Relaxed structures from a DFT study of N on Si's site near the interface of pseudomorphic Si0.75Ge0.25 on Si(001)

They can include metastable forms and reference structures, such as a clean host or a free molecule. Learned potentials proposed many of the starting structures, and made any amorphous part.

A periodic cell (Ge30NSi209, charge -1), relaxed in r2SCAN:
240
Lattice="12.174 0 0 0 12.174 0 0 0 32.9198" pbc="T T T"
Si 7.916 0.598 0.687
Si 11.565 1.852 0.69
Si 3.039 3.032 0.709
Si 6.681 4.286 0.689
Ge 10.343 5.475 0.712
Si 1.829 6.684 0.706
Si 5.47 7.926 0.705
Ge 9.12 9.133 0.712
Ge 0.628 10.309 0.69
Si 4.27 11.565 0.714
Ge 0.012 0.027 2.091
Si 3.658 1.218 2.084
Ge 7.309 2.445 2.086
Si 10.967 3.634 2.106
Si 2.406 4.853 2.063
Si 6.106 6.111 2.058
Si 9.75 7.311 2.121
Si 1.229 8.482 2.11
Si 4.857 9.741 2.09
Si 8.473 10.98 2.09
Ge 4.246 5.506 3.443
Si 7.909 6.72 3.444
Si 1.859 0.62 3.475
Si 5.466 1.806 3.468
Si 9.16 3.038 3.482
Si 0.598 4.285 3.464
Si 11.577 7.905 3.482
Si 3.037 9.146 3.471
Si 6.669 10.363 3.468
Ge 10.303 11.577 3.504
Si 3.61 7.331 4.848
Si 7.295 8.531 4.801
Si 10.97 9.721 4.841
Si 2.462 10.986 4.835
Si 6.084 0.015 4.851
Si 9.714 1.255 4.905
Ge 1.2 2.447 4.878
Ge 4.864 3.638 4.885
Ge 8.527 4.889 4.862
Si -0.001 6.089 4.864
Si 7.88 0.658 6.241
Si 1.816 6.703 6.234
Ge 5.476 7.904 6.214
Ge 9.13 9.102 6.222
Ge 0.613 10.388 6.238
Si 4.254 11.633 6.216
Si 11.524 1.847 6.287
Si 3.02 3.069 6.292
Si 6.699 4.271 6.274
Si 10.374 5.485 6.264
Si 3.643 1.248 7.633
Si 7.292 2.461 7.639
Si 2.421 4.901 7.635
Si 6.075 6.076 7.637
Si 9.714 7.269 7.638
Si 1.202 8.519 7.598
Ge 4.876 9.804 7.615
Ge 8.534 11 7.64
Si 12.167 0.051 7.662
Si 10.944 3.676 7.659
Si 1.824 0.66 9.014
Si 5.458 1.884 8.996
Si 9.106 3.066 9.024
Si 0.603 4.298 9.017
Si 4.252 5.478 8.999
Si 7.893 6.674 8.998
Ge 11.546 7.942 9.02
Ge 2.997 9.17 9.017
Si 6.7 10.377 9.023
Si 10.371 11.612 9.054
Ge 6.094 0.054 10.387
Si 9.727 1.26 10.4
Si 1.244 2.492 10.381
Si 4.854 3.685 10.397
Si 8.464 4.878 10.397
Si 0.015 6.105 10.407
Ge 3.645 7.296 10.428
Ge 7.301 8.526 10.406
Si 10.945 9.789 10.433
Si 2.369 11.012 10.395
Si 7.925 0.667 11.79
Ge 11.587 1.863 11.785
Si 3.036 3.106 11.779
Si 6.65 4.302 11.799
Ge 10.31 5.545 11.765
Si 1.794 6.713 11.819
Si 5.476 7.905 11.824
Si 9.127 9.189 11.802
Si 0.598 10.374 11.793
Ge 4.208 11.605 11.79
Si 7.305 2.486 13.145
Si 8.502 11.014 13.149
Si 12.171 0.007 13.17
Si 3.599 1.288 13.151
Ge 10.97 3.733 13.244
Si 2.434 4.913 13.187
Si 6.039 6.108 13.223
Si 9.697 7.371 13.174
Si 1.223 8.557 13.162
Ge 4.851 9.733 13.222
Si 1.819 0.625 14.513
Ge 5.46 1.856 14.544
Si 7.891 6.73 14.543
Si 10.326 11.596 14.499
Si 9.082 3.103 14.552
Si 0.664 4.367 14.618
Si 4.189 5.548 14.626
Ge 11.538 8.003 14.562
Si 2.987 9.155 14.609
Si 6.721 10.382 14.562
Ge 9.704 1.246 15.91
Ge 1.216 2.457 15.925
Si 4.856 3.707 15.944
Si 8.508 4.917 15.918
Si 7.322 8.549 15.92
Si 10.962 9.871 15.925
Si 2.341 11 15.914
Si 6.052 12.161 15.94
Ge 0.069 6.211 16.072
Si 3.554 7.374 16.057
Si 7.867 0.592 17.299
Si 11.541 1.86 17.311
Si 3.067 3.054 17.312
Si 6.701 4.283 17.286
Si 10.329 5.495 17.297
Si 5.491 7.926 17.27
Si 9.165 9.154 17.262
Si 0.598 10.318 17.303
Si 4.198 11.536 17.258
Si 1.811 6.872 17.664
Si 3.638 1.191 18.643
Si 7.296 2.436 18.64
Si 6.15 6.115 18.65
Si 9.92 7.372 18.628
Si 4.702 9.669 18.628
Si 8.464 10.924 18.644
Si 12.144 12.164 18.566
Si 10.957 3.68 18.656
Si 2.472 4.862 18.693
N 1.437 7.932 19.096
Si 11.955 7.865 19.866
Si 2.791 8.859 19.883
Si 1.785 0.552 19.965
Si 5.475 1.792 19.996
Si 9.138 3.024 19.998
Si 0.637 4.217 20.024
Si 4.327 5.448 20.027
Si 8.035 6.723 19.98
Si 6.596 10.288 19.977
Si 10.346 11.532 19.962
Si 11.081 9.67 21.228
Si 2.373 10.819 21.235
Si 9.743 1.175 21.34
Si 8.546 4.862 21.347
Si 7.322 8.501 21.34
Si 6.077 12.128 21.341
Si 1.222 2.371 21.355
Si 4.895 3.61 21.37
Si 0.044 6.056 21.358
Si 3.668 7.257 21.369
Si 9.212 9.087 22.622
Si 4.219 11.472 22.629
Si 7.917 0.566 22.696
Si 11.564 1.789 22.712
Si 3.048 3.002 22.709
Si 6.722 4.234 22.713
Si 10.373 5.458 22.704
Si 1.856 6.639 22.737
Si 5.503 7.881 22.707
Si 0.613 10.321 22.705
Si 3.644 1.142 24.026
Si 8.572 10.906 24.023
Si 7.321 2.396 24.062
Si 10.969 3.625 24.067
Si 2.449 4.818 24.093
Si 6.098 6.054 24.073
Si 9.756 7.285 24.051
Si 1.231 8.489 24.065
Si 4.879 9.708 24.051
Si 0.006 12.143 24.072
Si 1.833 0.58 25.426
Si 5.476 1.775 25.396
Si 9.141 3.014 25.429
Si 0.614 4.228 25.442
Si 4.276 5.443 25.438
Si 7.929 6.675 25.421
Si 11.575 7.89 25.427
Si 3.056 9.104 25.424
Si 6.725 10.315 25.392
Si 10.357 11.537 25.43
Si 9.75 1.192 26.794
Si 1.227 2.405 26.798
Si 4.878 3.605 26.779
Si 8.529 4.844 26.786
Si 0.004 6.064 26.795
Si 3.66 7.278 26.788
Si 7.314 8.5 26.78
Si 10.966 9.714 26.794
Si 2.447 10.931 26.789
Si 6.108 12.14 26.769
Si 7.916 0.59 28.15
Si 6.698 4.231 28.146
Si 5.487 7.893 28.145
Si 4.277 11.544 28.144
Si 11.574 1.805 28.161
Si 3.054 3.022 28.154
Si 10.35 5.455 28.155
Si 1.833 6.679 28.153
Si 9.134 9.114 28.152
Si 0.619 10.329 28.154
Si 3.665 1.199 29.516
Si 7.307 2.414 29.519
Si 10.962 3.635 29.526
Si 2.444 4.855 29.515
Si 6.083 6.063 29.507
Si 9.736 7.285 29.513
Si 1.226 8.507 29.519
Si 4.88 9.719 29.508
Si 8.526 10.943 29.518
Si 0.012 12.155 29.52
Si 1.836 0.597 30.883
Si 5.48 1.817 30.892
Si 9.129 3.028 30.884
Si 0.62 4.253 30.882
Si 4.26 5.471 30.887
Si 7.903 6.683 30.872
Si 11.565 7.898 30.869
Si 3.058 9.117 30.879
Si 6.695 10.34 30.879
Si 10.354 11.561 30.878
Si 1.225 2.428 32.248
Si 8.497 4.858 32.233
Si 0.021 6.089 32.24
Si 7.277 8.506 32.235
Si 10.954 9.726 32.217
Si 2.476 10.952 32.237
Si 9.746 1.21 32.255
Si 4.86 3.647 32.258
Si 3.653 7.297 32.26
Si 6.09 12.164 32.254

A periodic cell (Ge30NSi209, charge -1), relaxed in r2SCAN:
240
Lattice="12.174 0 0 0 12.174 0 0 0 32.9198" pbc="T T T"
Si 7.906 0.597 0.687
Si 11.553 1.852 0.692
Si 3.028 3.03 0.71
Si 6.672 4.285 0.689
Ge 10.335 5.472 0.713
Si 1.82 6.682 0.709
Si 5.46 7.921 0.708
Ge 9.111 9.131 0.711
Ge 0.619 10.307 0.691
Si 4.261 11.562 0.716
Ge 0.011 0.027 2.09
Si 3.658 1.216 2.084
Ge 7.309 2.443 2.086
Si 10.967 3.633 2.109
Si 2.407 4.851 2.065
Si 6.105 6.108 2.061
Si 9.75 7.309 2.121
Si 1.229 8.481 2.111
Si 4.856 9.738 2.092
Si 8.471 10.978 2.09
Ge 4.251 5.497 3.447
Si 7.914 6.713 3.446
Si 1.864 0.611 3.474
Si 5.471 1.799 3.468
Si 9.164 3.031 3.483
Si 0.606 4.274 3.467
Si 11.582 7.896 3.482
Si 3.041 9.136 3.474
Si 6.672 10.354 3.469
Ge 10.307 11.569 3.502
Si 7.306 8.523 4.804
Si 10.982 9.714 4.838
Si 2.474 10.978 4.836
Si 6.096 0.007 4.851
Si 9.729 1.248 4.903
Ge 1.221 2.437 4.881
Ge 4.88 3.629 4.888
Ge 8.542 4.882 4.863
Si 0.014 6.08 4.865
Si 3.622 7.322 4.853
Si 7.899 0.646 6.237
Si 1.834 6.685 6.239
Ge 5.492 7.89 6.22
Ge 9.148 9.091 6.219
Ge 0.629 10.372 6.237
Si 4.271 11.62 6.217
Si 11.546 1.83 6.283
Si 3.045 3.05 6.3
Si 6.72 4.258 6.276
Si 10.395 5.468 6.264
Si 3.679 1.23 7.644
Si 7.322 2.448 7.639
Si 2.446 4.88 7.64
Si 6.1 6.06 7.641
Si 9.744 7.257 7.631
Si 1.227 8.505 7.598
Ge 4.901 9.793 7.618
Ge 8.562 10.99 7.636
Si 0.018 0.036 7.661
Si 10.976 3.656 7.656
Si 1.852 0.639 9.013
Si 5.505 1.86 9.01
Si 9.146 3.037 9.02
Si 0.633 4.27 9.023
Si 4.282 5.449 9.006
Si 7.93 6.657 8.989
Ge 11.576 7.924 9.02
Ge 3.026 9.149 9.018
Si 6.734 10.365 9.02
Si 10.4 11.594 9.054
Ge 6.166 0.036 10.41
Si 9.768 1.236 10.412
Si 1.274 2.461 10.392
Si 4.888 3.655 10.409
Si 8.513 4.854 10.374
Si 0.051 6.085 10.403
Ge 3.684 7.274 10.426
Ge 7.35 8.514 10.39
Si 10.983 9.773 10.431
Si 2.408 10.996 10.393
Si 8.005 0.626 11.841
Ge 11.622 1.829 11.81
Si 3.064 3.069 11.791
Si 6.717 4.266 11.774
Ge 10.35 5.515 11.756
Si 1.834 6.685 11.814
Si 5.535 7.88 11.8
Si 9.17 9.169 11.8
Si 0.638 10.356 11.792
Ge 4.258 11.595 11.774
Si 1.275 8.539 13.147
Si 3.644 1.25 13.169
Si 7.36 2.469 13.153
Ge 11.005 3.712 13.249
Si 2.465 4.882 13.187
Si 6.124 6.075 13.175
Si 9.729 7.343 13.155
Ge 4.936 9.728 13.175
Si 8.611 10.963 13.218
Si 0.045 12.142 13.202
Si 1.86 0.594 14.545
Ge 5.504 1.856 14.543
Si 4.286 5.504 14.544
Si 7.942 6.702 14.54
Ge 11.582 7.947 14.524
Si 3.081 9.137 14.539
Si 9.132 3.077 14.573
Si 0.69 4.34 14.631
Si 6.776 10.364 14.567
Si 10.452 11.509 14.622
Si 6.127 0.002 15.921
Ge 9.762 1.209 15.933
Ge 1.247 2.434 15.947
Si 4.882 3.709 15.938
Si 8.55 4.897 15.935
Si 3.695 7.339 15.911
Si 7.379 8.529 15.913
Si 2.482 10.951 15.907
Ge 0.087 6.196 16.068
Si 11.092 9.7 16.057
Si 5.529 7.95 17.249
Si 7.913 0.591 17.313
Si 11.611 1.728 17.343
Si 3.051 3.173 17.321
Si 6.711 4.292 17.289
Si 10.354 5.468 17.34
Si 9.19 9.084 17.314
Si 4.287 11.614 17.254
Si 1.915 7.085 17.43
Si 0.885 10.086 17.409
N 1.825 8.733 18.196
Si 3.641 1.276 18.631
Si 7.301 2.441 18.641
Si 6.064 6.11 18.642
Si 4.871 9.766 18.604
Si 8.536 10.925 18.648
Si 10.972 3.599 18.663
Si 2.38 5.05 18.666
Si 9.755 7.28 18.733
Si 0.066 11.999 18.66
Si 2.872 9.085 19.649
Si 1.82 0.621 19.996
Si 5.47 1.831 19.999
Si 9.124 3.027 20.012
Si 0.585 4.306 20.021
Si 4.242 5.487 20.005
Si 7.883 6.687 20.008
Si 11.61 7.925 19.981
Si 6.687 10.338 19.993
Si 10.361 11.508 20.02
Si 3.515 7.355 21.226
Si 2.354 10.858 21.218
Si 9.724 1.183 21.349
Si 1.19 2.448 21.346
Si 6.06 12.159 21.345
Si 4.842 3.651 21.358
Si 8.491 4.857 21.365
Si 12.077 6.115 21.363
Si 7.258 8.511 21.363
Si 10.891 9.652 21.363
Si 5.367 7.931 22.638
Si 4.191 11.494 22.628
Si 7.885 0.59 22.713
Si 11.539 1.819 22.712
Si 3.012 3.034 22.71
Si 6.662 4.25 22.718
Si 10.305 5.455 22.738
Si 1.767 6.687 22.676
Si 9.072 9.124 22.739
Si 0.556 10.322 22.671
Si 3.604 1.166 24.021
Si 6.014 6.101 24.027
Si 7.272 2.418 24.072
Si 10.913 3.63 24.089
Si 2.397 4.872 24.053
Si 9.691 7.291 24.081
Si 1.182 8.513 24.052
Si 4.822 9.729 24.053
Si 8.473 10.948 24.094
Si 12.148 12.151 24.052
Si 1.793 0.593 25.418
Si 5.431 1.788 25.403
Si 9.092 3.02 25.446
Si 0.576 4.255 25.427
Si 4.22 5.47 25.419
Si 7.849 6.692 25.414
Si 11.531 7.905 25.425
Si 3.002 9.121 25.421
Si 6.643 10.34 25.434
Si 10.319 11.556 25.429
Si 9.71 1.2 26.804
Si 1.194 2.427 26.783
Si 4.834 3.63 26.767
Si 8.473 4.862 26.782
Si 12.143 6.082 26.791
Si 3.62 7.298 26.785
Si 7.267 8.514 26.791
Si 10.93 9.732 26.792
Si 2.406 10.948 26.79
Si 6.044 12.162 26.798
Si 3.019 3.035 28.149
Si 6.655 4.239 28.146
Si 10.309 5.471 28.144
Si 7.879 0.592 28.157
Si 11.544 1.822 28.155
Si 1.799 6.691 28.153
Si 5.446 7.901 28.152
Si 9.101 9.124 28.151
Si 0.584 10.342 28.154
Si 4.225 11.559 28.163
Si 3.629 1.217 29.525
Si 7.277 2.422 29.519
Si 10.933 3.651 29.518
Si 2.417 4.866 29.513
Si 6.053 6.071 29.511
Si 9.711 7.295 29.511
Si 1.2 8.519 29.519
Si 4.849 9.728 29.515
Si 8.497 10.948 29.523
Si 12.16 12.171 29.518
Si 1.808 0.606 30.89
Si 5.456 1.821 30.895
Si 9.106 3.034 30.88
Si 0.595 4.261 30.878
Si 4.236 5.473 30.89
Si 7.881 6.687 30.871
Si 11.543 7.903 30.869
Si 3.034 9.12 30.885
Si 6.672 10.34 30.883
Si 10.333 11.568 30.876
Si 8.484 4.862 32.232
Si 0.008 6.095 32.24
Si 7.262 8.507 32.238
Si 10.941 9.732 32.216
Si 2.461 10.958 32.239
Si 9.731 1.215 32.253
Si 1.206 2.438 32.25
Si 4.846 3.65 32.26
Si 3.638 7.3 32.263
Si 6.075 12.167 32.255

A periodic cell (Ge30NSi209, net moment 1 μB), relaxed in r2SCAN:
240
Lattice="12.174 0 0 0 12.174 0 0 0 32.9198" pbc="T T T"
Si 7.916 0.596 0.688
Si 11.566 1.85 0.692
Si 3.039 3.03 0.71
Si 6.682 4.284 0.69
Ge 10.344 5.472 0.714
Si 1.83 6.682 0.708
Si 5.471 7.923 0.706
Ge 9.12 9.131 0.713
Ge 0.629 10.306 0.691
Si 4.271 11.563 0.716
Ge 0.013 0.024 2.091
Si 3.659 1.215 2.084
Ge 7.31 2.442 2.086
Si 10.968 3.631 2.107
Si 2.407 4.85 2.063
Si 6.107 6.108 2.058
Si 9.751 7.308 2.122
Si 1.23 8.48 2.11
Si 4.858 9.739 2.091
Si 8.473 10.977 2.091
Ge 4.247 5.502 3.443
Si 7.91 6.717 3.444
Si 1.86 0.616 3.474
Si 5.468 1.803 3.467
Si 9.161 3.034 3.482
Si 0.6 4.281 3.464
Si 11.578 7.902 3.481
Si 3.038 9.142 3.471
Si 6.67 10.36 3.468
Ge 10.304 11.574 3.503
Si 6.086 0.011 4.85
Si 3.611 7.327 4.847
Si 7.296 8.527 4.801
Si 10.971 9.718 4.839
Si 2.463 10.982 4.834
Si 9.716 1.251 4.903
Ge 1.203 2.443 4.877
Ge 4.866 3.634 4.883
Ge 8.529 4.885 4.861
Si 0.001 6.086 4.863
Si 7.882 0.654 6.238
Si 1.818 6.698 6.232
Ge 5.477 7.898 6.213
Ge 9.132 9.098 6.219
Ge 0.615 10.383 6.235
Si 4.256 11.629 6.214
Si 11.526 1.842 6.285
Si 3.023 3.064 6.29
Si 6.701 4.266 6.272
Si 10.376 5.48 6.261
Si 3.647 1.243 7.631
Si 7.294 2.456 7.636
Si 2.422 4.895 7.632
Si 6.076 6.07 7.636
Si 9.716 7.264 7.634
Si 1.204 8.515 7.594
Ge 4.879 9.799 7.611
Ge 8.536 10.995 7.635
Si 12.169 0.046 7.659
Si 10.945 3.671 7.656
Si 1.826 0.655 9.009
Si 5.462 1.878 8.995
Si 9.108 3.06 9.02
Si 0.605 4.292 9.013
Si 4.253 5.47 8.998
Si 7.896 6.668 8.994
Ge 11.549 7.937 9.015
Ge 3 9.164 9.011
Si 6.704 10.371 9.018
Si 10.373 11.607 9.049
Ge 6.101 0.047 10.385
Si 9.729 1.253 10.396
Si 1.246 2.486 10.377
Si 4.856 3.677 10.396
Si 8.464 4.87 10.391
Si 0.017 6.1 10.401
Ge 3.649 7.291 10.421
Ge 7.305 8.52 10.398
Si 10.946 9.784 10.426
Si 2.373 11.007 10.388
Si 7.931 0.661 11.79
Ge 11.588 1.859 11.78
Si 3.036 3.099 11.777
Si 6.652 4.295 11.795
Ge 10.312 5.534 11.755
Si 1.799 6.703 11.81
Si 5.483 7.895 11.815
Si 9.131 9.182 11.795
Si 0.6 10.369 11.783
Ge 4.212 11.599 11.783
Si 3.609 1.28 13.147
Si 7.307 2.48 13.142
Si 1.227 8.552 13.146
Si 8.504 11.003 13.147
Si 0 -0.001 13.163
Ge 10.97 3.726 13.239
Si 2.437 4.906 13.183
Si 6.042 6.102 13.218
Si 9.691 7.357 13.162
Ge 4.865 9.727 13.208
Si 1.816 0.632 14.505
Ge 5.463 1.855 14.543
Si 9.083 3.099 14.548
Si 7.892 6.721 14.54
Ge 11.547 7.971 14.537
Si 10.329 11.601 14.495
Si 0.665 4.357 14.609
Si 4.194 5.54 14.62
Si 3.001 9.129 14.585
Si 6.725 10.376 14.562
Ge 9.702 1.242 15.912
Ge 1.223 2.457 15.928
Si 4.86 3.706 15.942
Si 8.507 4.908 15.917
Si 7.316 8.539 15.916
Si 10.91 9.817 15.891
Si 2.419 10.998 15.877
Si 6.064 12.163 15.935
Ge 0.064 6.196 16.067
Si 3.562 7.367 16.051
Si 0.543 10.514 17.159
Si 7.868 0.594 17.304
Si 11.541 1.862 17.302
Si 3.067 3.073 17.311
Si 6.701 4.282 17.288
Si 10.326 5.482 17.295
Si 5.49 7.924 17.272
Si 9.144 9.138 17.28
Si 4.223 11.552 17.276
Si 1.8 6.892 17.648
Si 12.133 0.028 18.637
Si 3.641 1.212 18.646
Si 7.296 2.438 18.645
Si 9.909 7.355 18.633
Si 4.712 9.672 18.63
Si 8.457 10.925 18.648
Si 10.957 3.674 18.664
Si 2.466 4.883 18.696
Si 6.148 6.115 18.651
N 1.384 8.072 18.993
Si 11.943 7.88 19.861
Si 2.78 8.884 19.871
Si 1.809 0.567 19.99
Si 5.478 1.798 20.004
Si 9.135 3.023 20.005
Si 0.637 4.222 20.026
Si 4.325 5.454 20.029
Si 8.025 6.72 19.989
Si 6.597 10.29 19.989
Si 10.323 11.525 19.987
Si 11.074 9.671 21.248
Si 7.319 8.501 21.347
Si 2.375 10.827 21.253
Si 6.076 12.133 21.349
Si 9.738 1.182 21.356
Si 1.223 2.384 21.37
Si 4.892 3.616 21.375
Si 8.543 4.861 21.354
Si 0.047 6.065 21.356
Si 3.653 7.266 21.36
Si 9.204 9.086 22.637
Si 4.224 11.476 22.642
Si 7.913 0.569 22.708
Si 11.563 1.794 22.721
Si 3.051 3.007 22.72
Si 6.719 4.237 22.719
Si 10.372 5.468 22.704
Si 1.853 6.646 22.742
Si 5.491 7.889 22.705
Si 0.611 10.326 22.717
Si 3.643 1.146 24.035
Si 8.569 10.909 24.033
Si 7.318 2.4 24.07
Si 10.969 3.634 24.069
Si 2.448 4.824 24.098
Si 6.09 6.06 24.072
Si 9.754 7.286 24.061
Si 1.229 8.492 24.073
Si 4.877 9.709 24.06
Si 0.005 12.148 24.082
Si 1.833 0.582 25.435
Si 5.476 1.777 25.405
Si 9.14 3.02 25.431
Si 0.613 4.232 25.447
Si 4.274 5.447 25.443
Si 7.923 6.677 25.423
Si 11.574 7.892 25.435
Si 3.054 9.106 25.432
Si 6.724 10.315 25.4
Si 10.355 11.539 25.437
Si 9.749 1.197 26.798
Si 1.226 2.408 26.803
Si 4.876 3.607 26.784
Si 8.526 4.847 26.789
Si 0.003 6.066 26.801
Si 3.659 7.28 26.795
Si 7.313 8.5 26.787
Si 10.965 9.716 26.8
Si 2.446 10.933 26.796
Si 6.107 12.141 26.775
Si 6.697 4.232 28.15
Si 4.276 11.545 28.149
Si 7.916 0.591 28.153
Si 11.573 1.806 28.165
Si 3.053 3.024 28.159
Si 10.347 5.456 28.158
Si 1.832 6.68 28.159
Si 5.486 7.893 28.15
Si 9.134 9.114 28.158
Si 0.619 10.33 28.159
Si 3.664 1.199 29.52
Si 7.306 2.414 29.523
Si 10.961 3.636 29.528
Si 2.443 4.855 29.519
Si 6.083 6.063 29.512
Si 9.736 7.284 29.517
Si 1.226 8.508 29.523
Si 4.88 9.718 29.513
Si 8.526 10.944 29.521
Si 0.011 12.156 29.524
Si 1.836 0.596 30.886
Si 5.48 1.816 30.895
Si 9.129 3.027 30.887
Si 0.619 4.253 30.885
Si 4.26 5.469 30.891
Si 7.903 6.682 30.875
Si 11.565 7.896 30.873
Si 3.058 9.115 30.883
Si 6.695 10.339 30.882
Si 10.354 11.56 30.881
Si 1.225 2.427 32.25
Si 8.498 4.856 32.235
Si 0.021 6.087 32.242
Si 7.277 8.505 32.237
Si 10.955 9.725 32.22
Si 2.477 10.951 32.239
Si 9.746 1.208 32.257
Si 4.861 3.645 32.26
Si 3.653 7.296 32.263
Si 6.09 12.162 32.256
